Calculated properties

Q: What does GGA-PBEsol give for zinc-blende SnC?
A: The density is 6.805 g/cm³, the mean distance to the nearest neighbour is 2.180 Å, the lattice constant a is 5.034 Å and the mean distance from the Sn site to its 4 nearest neighbours is 2.180 Å.